* RuTi (Pm-3m), Ni on Ti's site, rich limits set by the pure elements or spontaneous vacancies, ignoring other compounds: RPBE on r²SCAN geometries (remark: not checked against measurements) Ni impurity formation energy in the Ru-rich limit, referenced to bulk Ni 0.61 eV, Ni impurity formation energy in the Ti-rich limit, referenced to bulk Ni 2.09 eV